Computed values

GGA-PBE predicts that Mo3WS4Te4 [Pm] (+1.5% isotropic strain within the (001) plane) has a reciprocal of the direction-averaged inverse hole effective mass of 1.030 m_e.
GGA-PBE predicts that PbCsCl2Br perovskite [P4/mmm] has a reciprocal of the direction-averaged inverse hole effective mass of 0.210 m_e, a polycrystalline shear modulus in the Voigt-Reuss-Hill approximation of 8.86 GPa, a Young's modulus (Voigt–Reuss–Hill average) of 23.26 GPa, an elastic stiffness c11 of 48.34 GPa and an elastic stiffness c12 of 8.41 GPa.
HSE06@PBE gives a two-dimensional crystal of SnSSe (under an in-plane biaxial strain of +1.2%) a computed minimum direct band gap of 2.158 eV.
PBE+D3(BJ) predicts that CdHgSeTe [P3m1] (remark: doubtful) has a polycrystalline shear modulus in the Voigt-Reuss-Hill approximation of 8.19 GPa, a Young's modulus (Voigt–Reuss–Hill average) of 23.21 GPa, an elastic stiffness c11 of 57.52 GPa, an elastic stiffness c12 of 44.71 GPa, an elastic stiffness c13 of 34.53 GPa and an elastic stiffness c33 of 73.09 GPa.
LDA predicts that InZnScO4 [R3m] has a polycrystalline shear modulus in the Voigt-Reuss-Hill approximation of 56.30 GPa, a Young's modulus (Voigt–Reuss–Hill average) of 152.1 GPa, an elastic stiffness c11 of 267.7 GPa, an elastic stiffness c12 of 168.5 GPa and an elastic stiffness c13 of 105.8 GPa.
WC gives KNaGeAs2 [Ima2] (-1.5% biaxial strain in the (001) plane, other dimensions held) a computed VBM–CBM gap of 0.60 eV.
MACE-MPA-0 (machine-learned potential) predicts that YLuO3 [P3m1] has a volume of 13.3 Å³/atom.
PBEsol+U gives Zn2SeTe [P3m1] a reciprocal of the direction-averaged inverse hole effective mass of 0.217 m_e, a polycrystalline shear modulus in the Voigt-Reuss-Hill approximation of 24.88 GPa, a Young's modulus (Voigt–Reuss–Hill average) of 64.92 GPa, an elastic stiffness c11 of 90.31 GPa and an elastic stiffness c12 of 41.06 GPa.
r²SCAN gives tungsten carbide [R3m] (-3.6% biaxial strain parallel to (0001), zero out-of-plane strain) a mean density of states in a window of roughly ±0.2 eV centred on EF of 0.345 states/eV per atom and an average vF of 5.019 10⁵ m/s.
LDA gives AuBr [P42/ncm] (+1.6% biaxial strain in the (001) plane) a ⟨ε∞⟩ of 6.399 and a n∞ (orientational average) of 2.530.
PET-MAD-S 1.6 (machine-learned potential) predicts that InAlPBi [Pmm2] has a polycrystalline shear modulus in the Voigt-Reuss-Hill approximation of 25.21 GPa, a Young's modulus (Voigt–Reuss–Hill average) of 65.40 GPa, a νH of 0.297, a speed of sound (longitudinal, polycrystalline) of 3.962 km s⁻¹, an aggregate shear-wave velocity VS of 2.129 km s⁻¹ and a θD from the mean sound velocity of 231.7 K.
r2SCAN+rVV10 predicts that beta-tungsten diphosphide (uniaxial strain ∥ [010]: +2%) has a mean density of states in a window of roughly ±0.2 eV centred on EF of 0.174 states/eV per atom.
r²SCAN gives ZrSi5N8 [I-4] (+1.5% isotropic strain within the (001) plane) (remark: doubtful) a me* of 1.63 m_e.
LDA gives manganese bismuth [P6_3/mmc] a net magnetic moment μ of 1.67 μB/atom. In experiments on it, the saturation moment per atom is 1.9 μB (low-temperature phase (LTP), low temperature, approximate, magnetometer).
GGA-PBE predicts that ZnSnO2 [C2/m] has a mean density of states in a window of roughly ±0.2 eV centred on EF of 0.124 states/eV per atom.
PBE0@PBE gives a two-dimensional crystal of GST124 a computed minimum direct band gap of 1.568 eV.